Relaxed structures from a DFT study of La on Hf's site next to Si on Hf's site in HfO2 (P21/c)

They can include metastable forms, forms that only their symmetry keeps from distorting, and reference structures, such as a clean host or a free molecule. Many lattices were held, and may come from another functional. Learned potentials proposed many of the starting structures, and made any amorphous part.

A supercell with the defect (30 Hf, 1 La, 64 O and 1 Si atoms, charge -1), relaxed in r2SCAN:
96
Lattice="1.7293 0 -10.4475 9.3624 0 5.2101 -5.1136 -10.3633 0.0068" pbc="T T T"
O -1.29 -8.721 -9.648
Hf 0.37 -2.442 -9.394
Hf -2.499 -10.175 -8.921
O -0.766 -6.056 -8.65
O 4.367 -0.84 -8.658
O 1.05 -9.056 -7.936
O 0.98 -3.804 -7.906
O 1.469 -6.616 -7.675
O 1.539 -1.327 -7.734
O -1.754 -9.516 -7.015
Hf -0.017 -5.391 -6.764
O 3.329 -4.338 -6.823
Hf 5.084 -0.239 -6.772
Si 4.576 -5.332 -6.492
Hf 7.264 -2.859 -6.411
Hf -2.901 -7.992 -6.29
Hf 2.158 -8.002 -6.278
Hf 2.118 -2.788 -6.307
O 3.896 -1.763 -6.062
O -1.184 -6.928 -6.046
O 3.848 -6.665 -5.818
O 5.586 -4.307 -5.583
O 5.687 -9.15 -5.304
O 0.644 -9.14 -5.338
O 0.602 -3.931 -5.325
O 1.107 -6.442 -5.096
O 6.192 -1.335 -5.138
O 1.114 -1.238 -5.116
O 6.296 -6.64 -5.011
O 7.925 -3.492 -4.494
O 2.953 -8.665 -4.429
O -2.164 -8.635 -4.414
O 2.888 -3.435 -4.373
Hf 4.685 -7.576 -4.081
Hf -0.447 -7.541 -4.13
Hf -0.472 -2.377 -4.139
Hf 4.594 -2.354 -4.147
Hf 6.853 -5.063 -3.765
Hf 1.768 -10.167 -3.707
Hf -3.36 -10.123 -3.666
Hf 1.74 -4.971 -3.674
O -1.524 -5.974 -3.483
O 3.501 -0.832 -3.471
O 8.586 -0.895 -3.431
O 3.414 -6.149 -3.278
O 5.302 -3.865 -2.839
O 0.225 -9.019 -2.732
O 5.31 -9.04 -2.687
O 0.207 -3.829 -2.749
O 0.716 -6.519 -2.491
O 5.777 -6.525 -2.49
O 0.676 -1.309 -2.506
O 5.802 -1.333 -2.533
O 7.588 -4.355 -1.85
O -2.588 -9.491 -1.818
O 2.546 -9.446 -1.799
O 2.495 -4.286 -1.797
Hf -0.909 -5.414 -1.544
Hf 4.216 -5.38 -1.514
Hf 4.265 -0.181 -1.55
Hf 9.351 -0.212 -1.537
Hf 1.338 -2.758 -1.111
Hf 6.467 -2.824 -1.145
Hf 1.353 -7.953 -1.043
O 3.097 -1.676 -0.905
O -2.124 -6.887 -0.789
O 8.183 -1.726 -0.845
O 2.905 -6.636 -0.484
O -0.298 -3.875 -0.218
O 4.894 -3.891 -0.201
O -0.193 -9.121 -0.11
O 4.856 -9.072 -0.069
O 0.111 -6.575 -0.016
O 5.354 -6.415 0.033
O 0.203 -1.272 0.108
O 5.426 -1.217 0.07
O 2.13 -3.253 0.746
O 7.204 -3.455 0.753
O 2.069 -8.514 0.906
Hf 3.865 -2.301 1.026
Hf -1.367 -7.595 1.083
Hf 3.921 -7.516 1.202
La 1.123 -5.118 1.406
Hf 0.915 -10.105 1.531
Hf 6.008 -4.975 1.511
O 7.73 -0.848 1.784
O 3.077 -6.003 2.449
O 4.584 -3.705 2.35
O 4.395 -9.072 2.542
O 5.384 -6.741 2.511
O 4.959 -1.261 2.716
O 1.665 -9.427 3.432
O 6.761 -4.328 3.381
Hf 8.45 -0.228 3.71
Hf 5.554 -7.973 4.121
O 7.235 -1.744 4.368

A supercell with the defect (30 Hf, 1 La, 64 O and 1 Si atoms, charge -1), relaxed in HSE06:
96
Lattice="1.7293 0 -10.4475 9.3624 0 5.2101 -5.1136 -10.3633 0.0068" pbc="T T T"
O -1.27 -8.746 -9.668
Hf 0.361 -2.439 -9.394
Hf -2.494 -10.175 -8.919
O -0.772 -6.073 -8.632
O 4.353 -0.865 -8.638
O 1.062 -9.058 -7.943
O 0.983 -3.799 -7.906
O 1.46 -6.617 -7.664
O 1.53 -1.32 -7.722
O -1.739 -9.494 -7.035
Hf -0.023 -5.393 -6.761
O 3.333 -4.323 -6.831
Hf 5.081 -0.242 -6.772
Si 4.569 -5.33 -6.506
Hf 7.271 -2.862 -6.415
Hf -2.898 -7.992 -6.287
Hf 2.161 -8.007 -6.278
Hf 2.117 -2.783 -6.298
O -1.196 -6.911 -6.025
O 3.883 -1.743 -6.04
O 3.853 -6.657 -5.813
O 5.601 -4.333 -5.609
O 5.701 -9.155 -5.308
O 0.657 -9.144 -5.344
O 0.611 -3.932 -5.328
O 1.1 -6.447 -5.088
O 6.18 -1.343 -5.13
O 1.101 -1.24 -5.106
O 6.303 -6.662 -4.981
O 7.932 -3.511 -4.514
O 2.963 -8.676 -4.444
O -2.155 -8.65 -4.43
O 2.892 -3.44 -4.381
Hf 4.682 -7.575 -4.077
Hf -0.449 -7.541 -4.128
Hf -0.477 -2.378 -4.137
Hf 4.584 -2.345 -4.139
Hf 6.856 -5.068 -3.765
Hf 1.773 -10.166 -3.704
Hf -3.359 -10.119 -3.662
Hf 1.746 -4.971 -3.672
O -1.531 -5.992 -3.463
O 3.489 -0.841 -3.451
O 8.577 -0.907 -3.416
O 3.41 -6.155 -3.269
O 5.314 -3.863 -2.854
O 0.218 -3.83 -2.754
O 0.235 -9.02 -2.738
O 5.32 -9.041 -2.69
O 0.71 -6.515 -2.483
O 5.765 -6.521 -2.477
O 0.669 -1.305 -2.496
O 5.791 -1.327 -2.524
O 7.598 -4.341 -1.868
O -2.577 -9.47 -1.836
O 2.552 -9.436 -1.815
O 2.506 -4.273 -1.814
Hf -0.909 -5.416 -1.541
Hf 4.21 -5.381 -1.511
Hf 4.26 -0.176 -1.547
Hf 9.346 -0.212 -1.535
Hf 1.344 -2.76 -1.109
Hf 6.474 -2.825 -1.147
Hf 1.358 -7.952 -1.04
O 3.084 -1.651 -0.887
O -2.133 -6.87 -0.77
O 8.175 -1.713 -0.829
O 2.907 -6.638 -0.485
O -0.29 -3.873 -0.222
O 4.907 -3.889 -0.214
O -0.18 -9.121 -0.115
O 4.867 -9.071 -0.073
O 0.11 -6.579 -0.007
O 5.345 -6.416 0.044
O 0.193 -1.279 0.12
O 5.416 -1.218 0.078
O 7.217 -3.472 0.733
O 2.152 -3.281 0.721
O 2.082 -8.533 0.888
Hf 3.862 -2.301 1.023
Hf -1.371 -7.598 1.083
Hf 3.918 -7.513 1.204
La 1.095 -5.104 1.417
Hf 0.92 -10.107 1.533
Hf 6.016 -4.976 1.511
O 7.72 -0.865 1.802
O 4.608 -3.697 2.335
O 3.05 -6.002 2.435
O 4.402 -9.072 2.538
O 5.361 -6.732 2.523
O 4.949 -1.259 2.725
O 1.672 -9.418 3.421
O 6.779 -4.312 3.362
Hf 8.448 -0.229 3.713
Hf 5.558 -7.97 4.124
O 7.227 -1.732 4.385

A supercell with the defect (30 Hf, 1 La, 64 O and 1 Si atoms, charge -1), relaxed in PBEsol:
96
Lattice="1.7293 0 -10.4475 9.3624 0 5.2101 -5.1136 -10.3633 0.0068" pbc="T T T"
O -1.298 -8.709 -9.645
Hf 0.375 -2.436 -9.39
Hf -2.502 -10.17 -8.92
O -0.773 -6.056 -8.651
O 4.365 -0.84 -8.658
O 1.049 -9.055 -7.934
O 0.99 -3.81 -7.904
O 1.464 -6.616 -7.681
O 1.538 -1.332 -7.737
O -1.753 -9.518 -7.016
Hf -0.018 -5.397 -6.761
O 3.339 -4.336 -6.819
Hf 5.086 -0.244 -6.77
Si 4.598 -5.341 -6.486
Hf 7.263 -2.861 -6.406
Hf -2.904 -7.998 -6.29
Hf 2.154 -8.007 -6.28
Hf 2.119 -2.794 -6.303
O 3.893 -1.758 -6.057
O -1.188 -6.929 -6.044
O 3.836 -6.678 -5.824
O 5.596 -4.279 -5.568
O 0.641 -9.14 -5.335
O 5.687 -9.148 -5.304
O 0.603 -3.934 -5.321
O 1.105 -6.441 -5.1
O 6.194 -1.329 -5.138
O 1.114 -1.24 -5.116
O 6.272 -6.616 -5.042
O 7.932 -3.488 -4.488
O 2.952 -8.663 -4.429
O -2.163 -8.635 -4.414
O 2.89 -3.433 -4.371
Hf 4.684 -7.573 -4.084
Hf -0.446 -7.537 -4.128
Hf -0.47 -2.373 -4.137
Hf 4.598 -2.349 -4.146
Hf 6.849 -5.053 -3.765
Hf 1.766 -10.162 -3.704
Hf -3.363 -10.119 -3.665
Hf 1.738 -4.967 -3.676
O -1.527 -5.973 -3.48
O 3.498 -0.831 -3.466
O 8.585 -0.894 -3.429
O 3.416 -6.142 -3.287
O 5.303 -3.864 -2.83
O 0.224 -9.018 -2.727
O 5.309 -9.042 -2.686
O 0.207 -3.829 -2.744
O 0.716 -6.52 -2.493
O 5.78 -6.529 -2.498
O 0.675 -1.311 -2.506
O 5.801 -1.335 -2.534
O 7.59 -4.355 -1.851
O -2.589 -9.493 -1.814
O 2.545 -9.45 -1.8
O 2.497 -4.29 -1.798
Hf -0.905 -5.417 -1.541
Hf 4.218 -5.385 -1.516
Hf 4.265 -0.187 -1.547
Hf 9.352 -0.219 -1.536
Hf 1.336 -2.766 -1.109
Hf 6.464 -2.83 -1.142
Hf 1.35 -7.958 -1.043
O 3.094 -1.681 -0.901
O -2.125 -6.887 -0.789
O 8.18 -1.729 -0.842
O 2.909 -6.648 -0.496
O -0.295 -3.877 -0.212
O 4.894 -3.895 -0.193
O -0.197 -9.12 -0.106
O 4.858 -9.077 -0.069
O 0.115 -6.569 -0.013
O 5.356 -6.416 0.029
O 0.205 -1.272 0.109
O 5.424 -1.218 0.069
O 2.131 -3.263 0.747
O 7.206 -3.457 0.752
O 2.072 -8.52 0.902
Hf 3.864 -2.302 1.03
Hf -1.367 -7.589 1.083
Hf 3.922 -7.514 1.196
La 1.108 -5.109 1.422
Hf 0.912 -10.103 1.532
Hf 6.004 -4.971 1.511
O 7.726 -0.851 1.788
O 3.07 -6.007 2.434
O 4.579 -3.711 2.358
O 4.394 -9.071 2.542
O 5.382 -6.739 2.509
O 4.957 -1.266 2.715
O 1.663 -9.432 3.433
O 6.764 -4.328 3.383
Hf 8.452 -0.234 3.711
Hf 5.55 -7.977 4.117
O 7.237 -1.746 4.372

A supercell with the defect (30 Hf, 1 La, 64 O and 1 Si atoms, charge -1), relaxed in RPBE:
96
Lattice="1.7293 0 -10.4475 9.3624 0 5.2101 -5.1136 -10.3633 0.0068" pbc="T T T"
O -1.413 -8.573 -9.584
Hf 0.408 -2.448 -9.38
Hf -2.51 -10.165 -8.921
O -0.781 -6.002 -8.709
O 4.399 -0.761 -8.719
O 1.015 -9.047 -7.931
O 1.03 -3.838 -7.895
O 1.454 -6.611 -7.696
O 1.566 -1.357 -7.75
O -1.794 -9.564 -6.983
Hf -0.026 -5.388 -6.771
Hf 5.081 -0.23 -6.768
O 3.422 -4.415 -6.741
Si 4.726 -5.444 -6.366
Hf 7.254 -2.848 -6.391
Hf 2.118 -8.005 -6.279
Hf 2.172 -2.846 -6.315
O -1.175 -6.963 -6.092
O 3.925 -1.787 -6.1
O 3.742 -6.735 -5.84
O 5.584 -4.12 -5.478
O 0.601 -9.143 -5.317
O 5.662 -9.114 -5.317
O 6.067 -6.424 -5.319
O 0.594 -3.94 -5.319
O 1.088 -6.439 -5.099
O 1.141 -1.251 -5.133
O 6.217 -1.304 -5.14
O 2.908 -8.652 -4.38
O -2.19 -8.614 -4.4
O 7.939 -3.438 -4.435
O 2.871 -3.408 -4.328
Hf 4.62 -2.375 -4.164
Hf 4.639 -7.597 -4.12
Hf -0.463 -7.542 -4.124
Hf -0.458 -2.376 -4.141
Hf 6.836 -5.005 -3.775
Hf 1.754 -10.18 -3.689
Hf -3.357 -10.144 -3.683
Hf 1.723 -4.975 -3.672
O -1.496 -5.926 -3.513
O 8.608 -0.874 -3.452
O 3.528 -0.805 -3.504
O 3.415 -6.134 -3.301
O 5.277 -3.866 -2.794
O 0.201 -9.018 -2.709
O 5.273 -9.045 -2.692
O 0.19 -3.83 -2.728
O 5.816 -6.547 -2.593
O 0.724 -6.528 -2.485
O 5.812 -1.352 -2.534
O 0.688 -1.324 -2.518
O -2.624 -9.538 -1.77
O 7.563 -4.37 -1.83
O 2.475 -4.322 -1.754
O 2.522 -9.48 -1.748
Hf -0.899 -5.403 -1.527
Hf 4.223 -5.383 -1.532
Hf 4.26 -0.196 -1.547
Hf 9.36 -0.233 -1.54
Hf 6.452 -7.994 -1.103
Hf 1.333 -2.768 -1.096
Hf 6.452 -2.823 -1.119
Hf 1.339 -7.958 -1.031
O 8.194 -1.762 -0.865
O 3.121 -1.736 -0.928
O -2.109 -6.921 -0.82
O 2.914 -6.652 -0.492
O -0.289 -3.886 -0.184
O 4.867 -3.904 -0.165
O -0.233 -9.117 -0.093
O 4.841 -9.088 -0.076
O 0.123 -6.545 0.009
O 5.378 -6.413 -0.018
O 0.221 -1.244 0.092
O 5.432 -1.215 0.069
O 7.183 -3.429 0.795
O 2.081 -3.213 0.821
O 2.036 -8.478 0.952
Hf 3.859 -2.312 1.046
Hf -1.376 -7.572 1.088
Hf 3.931 -7.532 1.185
Hf 0.902 -10.102 1.536
La 1.211 -5.153 1.468
Hf 6 -4.976 1.52
O 7.743 -0.82 1.752
O 5.462 -6.791 2.448
O 4.548 -3.73 2.389
O 4.381 -9.081 2.537
O 3.153 -6.061 2.502
O 4.961 -1.273 2.711
O 6.724 -4.372 3.434
O 1.623 -9.469 3.471
Hf 8.442 -0.232 3.703
Hf 5.552 -7.981 4.084
O 7.267 -1.777 4.347
